Relaxed structures from a DFT study of Be on Ga's site at the Ga core of the 30° Shockley partial in GaSb (F-43m)

They can include metastable forms and reference structures, such as a clean host or a free molecule. Learned potentials proposed many of the starting structures, and made any amorphous part.

The defect in the perfect supercell (BeGa287Sb288), relaxed in r2SCAN:
576
Lattice="22.5373 -21.2484 0 22.5373 21.2484 0 0 0 17.3492" pbc="T T T"
Sb 22.536 -18.593 0
Ga 25.039 -17.706 0
Sb 17.53 -15.053 0
Sb 25.043 -15.049 0
Ga 20.033 -14.166 0
Ga 27.547 -14.162 0
Sb 12.521 -11.511 0.001
Sb 20.035 -11.509 0
Sb 27.552 -11.507 -0.001
Ga 15.025 -10.626 0.001
Ga 22.539 -10.623 0.001
Sb 15.025 -7.968 0
Sb 22.542 -7.966 0.001
Ga 10.014 -7.084 0.001
Ga 17.53 -7.082 0.001
Ga 25.049 -7.084 0
Sb 10.015 -4.426 0
Sb 17.53 -4.425 0
Sb 25.047 -4.427 0
Ga 5.003 -3.542 0
Ga 12.519 -3.541 0.001
Ga 20.035 -3.54 0.001
Sb 5.006 -0.884 0
Sb 12.52 -0.883 0
Sb 20.034 -0.882 0
Sb 27.551 -0.888 -0.001
Sb 42.566 -0.89 -0.001
Ga 7.51 0.002 0
Ga 15.024 0.003 0
Ga 22.539 0.001 0
Ga 45.068 -0.002 0
Sb 37.563 2.649 -0.001
Sb 7.513 2.659 0
Sb 15.024 2.66 0
Sb 22.537 2.658 -0.001
Sb 30.053 2.651 -0.001
Ga 10.016 3.547 -0.001
Ga 17.527 3.549 0
Ga 25.042 3.541 -0.001
Ga 32.558 3.534 0
Ga 40.065 3.536 0
Sb 10.02 6.204 -0.001
Sb 25.04 6.198 -0.001
Sb 32.555 6.193 0
Ga 20.029 7.09 -0.001
Ga 27.545 7.081 0
Ga 35.058 7.079 0.001
Sb 27.543 9.739 0
Ga 22.529 10.626 -0.001
Ga 30.047 10.622 0.001
Sb 30.047 13.28 0
Ga 25.033 14.165 0
Sb 25.037 16.822 -0.001
Ga 20.016 17.7 -0.001
Ga 36.337 -7.104 2.112
Ga 21.284 -17.708 2.169
Sb 21.286 -15.05 2.169
Sb 28.799 -15.049 2.168
Ga 16.277 -14.169 2.169
Ga 23.79 -14.164 2.169
Sb 16.278 -11.511 2.169
Sb 23.793 -11.507 2.169
Sb 31.308 -11.505 2.166
Ga 11.268 -10.626 2.17
Ga 18.782 -10.625 2.169
Ga 26.298 -10.623 2.168
Sb 11.268 -7.968 2.169
Sb 18.784 -7.967 2.169
Sb 26.307 -7.967 2.166
Sb 33.817 -7.961 2.155
Ga 13.772 -7.083 2.17
Ga 21.288 -7.082 2.17
Ga 28.818 -7.087 2.158
Sb 6.258 -4.426 2.168
Sb 13.773 -4.426 2.169
Sb 21.288 -4.424 2.169
Sb 28.808 -4.43 2.165
Sb 36.307 -4.44 2.154
Ga 31.317 -3.553 2.157
Ga 38.808 -3.554 2.158
Ga 8.761 -3.541 2.169
Ga 16.277 -3.54 2.169
Ga 23.794 -3.542 2.169
Sb 1.249 -0.886 2.168
Sb 8.763 -0.884 2.168
Sb 16.277 -0.882 2.169
Sb 23.792 -0.885 2.168
Sb 31.309 -0.894 2.165
Sb 38.813 -0.893 2.166
Ga 3.752 0 2.169
Ga 11.267 0.003 2.169
Ga 18.781 0.004 2.169
Ga 26.298 -0.002 2.168
Ga 33.817 -0.02 2.157
Ga 41.314 -0.005 2.168
Sb 33.81 2.642 2.166
Sb 3.755 2.657 2.168
Sb 11.268 2.66 2.168
Sb 18.78 2.661 2.168
Sb 26.295 2.655 2.167
Sb 41.318 2.654 2.169
Ga 6.259 3.543 2.169
Ga 13.772 3.548 2.168
Ga 21.285 3.545 2.168
Ga 28.8 3.537 2.168
Ga 36.311 3.534 2.168
Sb 13.772 6.205 2.165
Sb 21.283 6.201 2.167
Sb 28.798 6.195 2.168
Sb 36.311 6.193 2.169
Ga 8.766 7.088 2.167
Ga 16.272 7.102 2.163
Ga 23.787 7.084 2.168
Ga 31.302 7.079 2.169
Sb 23.785 9.741 2.167
Sb 31.301 9.737 2.169
Sb 16.266 9.759 2.151
Ga 11.276 10.632 2.158
Ga 18.772 10.63 2.167
Ga 26.29 10.624 2.169
Sb 18.759 13.285 2.151
Sb 26.288 13.281 2.168
Ga 21.265 14.164 2.162
Ga 28.793 14.165 2.169
Sb 21.278 16.822 2.165
Ga 23.781 17.705 2.168
Sb 22.537 -18.593 4.337
Ga 25.04 -17.707 4.338
Sb 17.53 -15.052 4.338
Sb 25.042 -15.05 4.337
Ga 20.034 -14.166 4.338
Ga 27.546 -14.164 4.337
Sb 12.521 -11.511 4.338
Sb 20.035 -11.508 4.338
Sb 27.549 -11.508 4.337
Ga 15.025 -10.626 4.338
Ga 22.54 -10.623 4.338
Ga 30.055 -10.624 4.335
Sb 15.026 -7.968 4.338
Sb 22.544 -7.966 4.337
Sb 30.059 -7.968 4.335
Ga 10.013 -7.083 4.338
Ga 17.53 -7.082 4.338
Ga 25.051 -7.084 4.335
Ga 32.567 -7.09 4.327
Sb 10.015 -4.426 4.337
Sb 17.53 -4.425 4.338
Sb 25.048 -4.427 4.336
Sb 32.561 -4.431 4.333
Sb 40.062 -4.429 4.332
Ga 35.068 -3.554 4.326
Ga 5.003 -3.542 4.338
Ga 12.519 -3.54 4.338
Ga 20.035 -3.539 4.338
Ga 27.555 -3.546 4.334
Sb 5.006 -0.885 4.337
Sb 12.52 -0.883 4.337
Sb 20.034 -0.881 4.338
Sb 27.551 -0.888 4.335
Sb 35.062 -0.894 4.335
Sb 42.568 -0.888 4.337
Ga 7.51 0.001 4.337
Ga 15.024 0.004 4.338
Ga 22.54 0.001 4.337
Ga 30.057 -0.007 4.334
Ga 37.564 -0.007 4.335
Sb 7.512 2.658 4.337
Sb 15.024 2.661 4.337
Sb 22.538 2.658 4.337
Sb 30.053 2.651 4.335
Sb 37.563 2.652 4.338
Ga 10.015 3.545 4.337
Ga 25.043 3.541 4.337
Ga 32.559 3.532 4.335
Ga 40.066 3.538 4.338
Ga 17.527 3.551 4.336
Sb 10.018 6.202 4.337
Sb 17.524 6.208 4.332
Sb 25.04 6.198 4.337
Sb 32.556 6.192 4.337
Ga 12.521 7.09 4.336
Ga 20.03 7.087 4.336
Ga 27.545 7.081 4.338
Ga 35.059 7.079 4.338
Sb 12.522 9.745 4.333
Sb 20.028 9.743 4.333
Sb 27.544 9.739 4.337
Ga 15.027 10.631 4.332
Ga 22.531 10.626 4.336
Ga 30.048 10.622 4.338
Sb 15.018 13.285 4.319
Sb 22.526 13.283 4.332
Sb 30.046 13.28 4.338
Ga 17.523 14.16 4.332
Ga 25.031 14.165 4.336
Sb 25.037 16.822 4.337
Ga 20.026 17.703 4.336
Ga 22.533 21.247 4.338
Ga 21.284 -17.708 6.506
Sb 21.286 -15.051 6.506
Sb 28.799 -15.049 6.506
Ga 16.277 -14.168 6.507
Ga 23.79 -14.165 6.507
Sb 16.278 -11.509 6.506
Sb 23.792 -11.508 6.506
Sb 31.305 -11.506 6.506
Ga 11.268 -10.626 6.507
Ga 18.782 -10.624 6.507
Ga 26.298 -10.624 6.507
Sb 11.268 -7.968 6.506
Sb 18.785 -7.967 6.506
Sb 26.3 -7.968 6.506
Sb 33.81 -7.966 6.505
Ga 13.772 -7.082 6.506
Ga 21.291 -7.083 6.507
Ga 28.807 -7.086 6.507
Ga 36.317 -7.088 6.505
Sb 6.257 -4.426 6.506
Sb 13.773 -4.425 6.506
Sb 21.289 -4.425 6.506
Sb 28.805 -4.429 6.505
Sb 36.311 -4.43 6.504
Ga 8.761 -3.541 6.506
Ga 16.277 -3.539 6.506
Ga 23.795 -3.543 6.506
Ga 31.312 -3.549 6.504
Ga 38.815 -3.549 6.505
Sb 1.25 -0.885 6.506
Sb 8.763 -0.884 6.506
Sb 16.277 -0.881 6.506
Sb 23.793 -0.886 6.505
Sb 31.307 -0.89 6.505
Sb 38.814 -0.89 6.506
Ga 3.753 0 6.506
Ga 11.267 0.003 6.506
Ga 18.78 0.006 6.506
Ga 26.299 -0.003 6.505
Ga 33.812 -0.008 6.506
Ga 41.316 -0.004 6.507
Sb 3.756 2.657 6.506
Sb 11.268 2.66 6.506
Sb 18.779 2.664 6.506
Sb 26.296 2.654 6.505
Sb 33.809 2.651 6.506
Sb 41.318 2.654 6.506
Ga 6.259 3.543 6.506
Ga 13.771 3.547 6.506
Ga 21.285 3.545 6.506
Ga 28.801 3.537 6.505
Ga 36.312 3.537 6.507
Sb 13.772 6.203 6.506
Sb 21.282 6.201 6.505
Sb 28.799 6.195 6.505
Sb 36.311 6.195 6.507
Ga 8.766 7.086 6.506
Ga 16.275 7.09 6.506
Ga 23.787 7.085 6.506
Ga 31.303 7.078 6.506
Sb 16.273 9.745 6.504
Sb 23.785 9.741 6.505
Sb 31.302 9.736 6.506
Ga 11.274 10.626 6.506
Ga 18.777 10.626 6.505
Ga 26.289 10.624 6.506
Sb 18.775 13.282 6.504
Sb 26.285 13.281 6.506
Ga 21.277 14.164 6.506
Ga 28.79 14.165 6.507
Sb 21.281 16.822 6.506
Ga 23.784 17.706 6.506
Sb 22.537 -18.593 8.675
Ga 25.04 -17.707 8.675
Sb 17.53 -15.052 8.675
Sb 25.043 -15.05 8.675
Ga 20.034 -14.166 8.675
Ga 27.547 -14.164 8.676
Sb 12.521 -11.51 8.675
Sb 20.035 -11.509 8.675
Sb 27.55 -11.507 8.676
Ga 15.025 -10.625 8.675
Ga 22.54 -10.624 8.676
Ga 30.056 -10.623 8.678
Sb 15.026 -7.967 8.675
Sb 22.544 -7.967 8.676
Sb 30.059 -7.967 8.677
Ga 10.013 -7.083 8.675
Ga 17.53 -7.082 8.675
Ga 25.051 -7.085 8.678
Ga 32.567 -7.088 8.684
Sb 10.015 -4.425 8.675
Sb 17.53 -4.424 8.675
Sb 25.047 -4.427 8.675
Sb 32.56 -4.429 8.676
Sb 40.062 -4.429 8.678
Ga 35.067 -3.553 8.683
Ga 5.003 -3.542 8.675
Ga 12.519 -3.539 8.675
Ga 20.035 -3.54 8.675
Ga 27.554 -3.546 8.676
Sb 5.006 -0.885 8.675
Sb 12.52 -0.882 8.675
Sb 20.035 -0.882 8.674
Sb 27.551 -0.888 8.674
Sb 35.061 -0.894 8.676
Sb 42.568 -0.887 8.676
Ga 7.509 0.002 8.675
Ga 15.024 0.005 8.675
Ga 22.54 0 8.674
Ga 30.057 -0.006 8.676
Ga 37.563 -0.008 8.678
Sb 7.512 2.659 8.675
Sb 15.024 2.662 8.675
Sb 22.538 2.658 8.673
Sb 30.053 2.652 8.675
Sb 37.563 2.652 8.676
Ga 10.015 3.546 8.675
Ga 25.043 3.541 8.674
Ga 32.559 3.533 8.678
Ga 40.066 3.538 8.676
Ga 17.527 3.551 8.677
Sb 10.017 6.202 8.676
Sb 17.524 6.209 8.679
Sb 25.041 6.198 8.673
Sb 32.556 6.193 8.676
Ga 12.521 7.09 8.676
Ga 20.03 7.088 8.675
Ga 27.545 7.081 8.674
Ga 35.059 7.08 8.676
Sb 12.521 9.746 8.678
Sb 20.028 9.743 8.676
Sb 27.544 9.739 8.674
Ga 15.026 10.631 8.678
Ga 22.531 10.626 8.675
Ga 30.048 10.623 8.675
Sb 15.018 13.285 8.69
Sb 22.526 13.283 8.679
Sb 30.047 13.28 8.674
Ga 17.523 14.161 8.677
Ga 25.031 14.165 8.677
Sb 25.037 16.822 8.675
Ga 20.026 17.703 8.677
Ga 22.533 21.247 8.676
Ga 21.284 -17.708 10.844
Sb 21.287 -15.05 10.844
Sb 28.799 -15.048 10.844
Ga 16.277 -14.168 10.844
Ga 23.791 -14.165 10.844
Sb 16.278 -11.51 10.844
Sb 23.793 -11.508 10.844
Sb 31.309 -11.504 10.847
Ga 11.268 -10.625 10.844
Ga 18.782 -10.625 10.844
Ga 26.298 -10.623 10.846
Sb 11.268 -7.967 10.843
Sb 18.783 -7.967 10.843
Sb 26.307 -7.967 10.847
Ga 13.772 -7.083 10.844
Ga 21.288 -7.082 10.844
Sb 6.258 -4.426 10.844
Sb 13.773 -4.425 10.843
Sb 21.288 -4.425 10.843
Sb 28.807 -4.429 10.845
Ga 8.762 -3.54 10.844
Ga 16.277 -3.54 10.844
Ga 23.794 -3.542 10.844
Sb 1.249 -0.886 10.845
Sb 8.763 -0.883 10.843
Sb 16.277 -0.882 10.843
Sb 23.793 -0.885 10.842
Sb 31.308 -0.892 10.844
Sb 38.813 -0.893 10.846
Ga 3.752 0 10.844
Ga 11.267 0.004 10.844
Ga 18.782 0.004 10.843
Ga 26.298 -0.003 10.844
Ga 41.313 -0.005 10.845
Sb 33.81 2.644 10.847
Sb 3.755 2.657 10.844
Sb 11.268 2.661 10.844
Sb 18.78 2.661 10.843
Sb 26.296 2.655 10.842
Sb 41.318 2.654 10.844
Ga 6.259 3.544 10.844
Ga 13.772 3.549 10.845
Ga 21.285 3.544 10.843
Ga 28.801 3.538 10.844
Ga 36.312 3.535 10.846
Sb 13.771 6.206 10.846
Sb 21.283 6.201 10.842
Sb 28.798 6.196 10.843
Sb 36.311 6.194 10.844
Ga 8.766 7.089 10.846
Ga 16.272 7.103 10.849
Ga 23.788 7.084 10.842
Ga 31.302 7.08 10.844
Sb 23.786 9.741 10.843
Sb 31.301 9.738 10.843
Ga 18.772 10.631 10.844
Ga 26.29 10.624 10.843
Sb 26.289 13.281 10.844
Ga 21.264 14.164 10.849
Ga 28.793 14.165 10.844
Sb 21.278 16.822 10.847
Ga 23.782 17.705 10.845
Sb 33.817 -7.96 10.855
Ga 28.817 -7.087 10.855
Ga 36.337 -7.103 10.898
Sb 36.307 -4.439 10.854
Ga 31.314 -3.551 10.853
Ga 38.808 -3.554 10.853
Ga 33.816 -0.018 10.854
Sb 16.265 9.76 10.858
Ga 11.277 10.634 10.854
Sb 18.759 13.286 10.858
Sb 22.536 -18.593 13.013
Ga 25.039 -17.706 13.013
Sb 17.53 -15.053 13.012
Sb 25.043 -15.049 13.013
Ga 20.033 -14.167 13.013
Ga 27.547 -14.162 13.014
Sb 12.521 -11.511 13.012
Sb 20.035 -11.509 13.012
Sb 27.552 -11.506 13.013
Ga 15.025 -10.625 13.013
Ga 22.539 -10.624 13.013
Ga 30.057 -10.619 13.018
Sb 15.025 -7.967 13.012
Sb 22.542 -7.967 13.012
Sb 30.08 -7.965 13.021
Ga 10.014 -7.083 13.013
Ga 17.53 -7.082 13.013
Ga 25.048 -7.084 13.013
Sb 10.015 -4.426 13.012
Sb 17.53 -4.425 13.012
Sb 25.046 -4.427 13.012
Sb 32.572 -4.439 13.012
Sb 40.056 -4.438 13.022
Ga 5.003 -3.542 13.012
Ga 12.519 -3.54 13.012
Ga 20.035 -3.54 13.012
Ga 27.553 -3.546 13.014
Sb 5.006 -0.884 13.012
Sb 12.52 -0.883 13.012
Sb 20.034 -0.882 13.011
Sb 27.551 -0.888 13.011
Sb 35.065 -0.914 13.02
Sb 42.566 -0.889 13.013
Ga 7.51 0.003 13.012
Ga 15.024 0.004 13.012
Ga 22.54 0.001 13.012
Ga 30.057 -0.006 13.014
Ga 37.56 -0.011 13.017
Sb 37.563 2.648 13.013
Sb 7.513 2.66 13.012
Sb 15.024 2.661 13.012
Sb 22.538 2.658 13.011
Sb 30.053 2.652 13.012
Ga 10.016 3.548 13.013
Ga 17.527 3.549 13.011
Ga 25.043 3.541 13.011
Ga 32.558 3.535 13.013
Ga 40.065 3.536 13.014
Sb 10.019 6.205 13.013
Sb 17.525 6.206 13.012
Sb 25.041 6.198 13.011
Sb 32.555 6.194 13.012
Ga 12.521 7.1 13.014
Ga 20.029 7.09 13.011
Ga 27.545 7.082 13.012
Ga 35.058 7.079 13.013
Sb 20.026 9.745 13.013
Sb 27.544 9.739 13.012
Sb 12.528 9.753 13.022
Ga 22.529 10.626 13.011
Ga 30.048 10.623 13.013
Ga 15.019 10.691 13.021
Sb 22.529 13.283 13.013
Sb 30.047 13.28 13.012
Ga 17.463 14.147 13.02
Ga 25.033 14.165 13.012
Sb 25.037 16.822 13.012
Ga 20.017 17.701 13.015
Ga 22.531 21.246 13.013
Ga 32.6 -7.103 13.063
Ga 35.09 -3.58 13.06
Sb 14.944 13.339 13.149
Ga 21.279 -17.711 15.181
Sb 21.285 -15.053 15.181
Sb 28.805 -15.042 15.181
Ga 16.277 -14.168 15.181
Ga 23.788 -14.166 15.181
Sb 16.278 -11.51 15.181
Sb 23.792 -11.509 15.181
Sb 31.324 -11.49 15.181
Ga 11.268 -10.626 15.182
Ga 18.782 -10.624 15.181
Ga 26.297 -10.624 15.181
Ga 33.819 -10.558 15.181
Sb 11.268 -7.968 15.181
Sb 18.783 -7.967 15.181
Sb 26.302 -7.968 15.181
Sb 33.974 -7.911 15.18
Ga 13.772 -7.083 15.181
Ga 21.288 -7.082 15.181
Ga 28.81 -7.088 15.181
Be 36.313 -7.087 15.18
Sb 36.313 -4.604 15.177
Sb 6.258 -4.426 15.18
Sb 13.773 -4.426 15.18
Sb 21.288 -4.425 15.181
Sb 28.808 -4.43 15.18
Ga 31.319 -3.555 15.179
Ga 38.755 -3.578 15.179
Ga 8.761 -3.541 15.181
Ga 16.277 -3.54 15.181
Ga 23.793 -3.542 15.181
Sb 1.25 -0.885 15.181
Sb 8.763 -0.884 15.18
Sb 16.277 -0.882 15.18
Sb 23.792 -0.885 15.18
Sb 31.309 -0.895 15.18
Sb 38.805 -0.913 15.18
Ga 3.753 0.002 15.181
Ga 11.267 0.003 15.181
Ga 18.781 0.004 15.181
Ga 26.298 -0.002 15.18
Ga 33.815 -0.013 15.181
Ga 41.304 -0.015 15.181
Sb 33.809 2.647 15.181
Sb 41.315 2.646 15.181
Sb 3.757 2.659 15.181
Sb 11.268 2.66 15.18
Sb 18.78 2.661 15.18
Sb 26.295 2.655 15.179
Ga 6.261 3.549 15.181
Ga 13.771 3.549 15.181
Ga 21.285 3.545 15.18
Ga 28.8 3.538 15.181
Ga 36.311 3.535 15.181
Sb 13.772 6.204 15.18
Sb 21.282 6.202 15.179
Sb 28.798 6.196 15.18
Sb 36.311 6.194 15.181
Ga 8.772 7.101 15.182
Ga 16.273 7.1 15.18
Ga 23.787 7.085 15.18
Ga 31.302 7.079 15.182
Sb 23.785 9.741 15.179
Sb 31.301 9.737 15.181
Sb 16.263 9.754 15.18
Ga 18.766 10.635 15.18
Ga 26.289 10.624 15.181
Sb 18.763 13.29 15.18
Sb 26.289 13.281 15.18
Ga 21.267 14.163 15.18
Ga 28.793 14.165 15.181
Sb 21.279 16.822 15.181
Ga 23.781 17.706 15.181
Sb 14.944 13.338 17.208
Ga 30.057 -10.62 17.345
Sb 30.08 -7.965 17.34
Ga 32.6 -7.104 17.298
Sb 32.573 -4.441 17.343
Sb 40.056 -4.438 17.337
Ga 35.092 -3.581 17.296
Ga 27.554 -3.546 17.347
Sb 35.066 -0.916 17.34
Ga 30.057 -0.008 17.347
Ga 37.56 -0.011 17.345
Sb 17.525 6.206 17.347
Ga 12.521 7.099 17.347
Sb 20.026 9.745 17.345
Sb 12.528 9.752 17.338
Ga 15.019 10.69 17.34
Sb 22.529 13.283 17.346
Ga 17.463 14.148 17.34
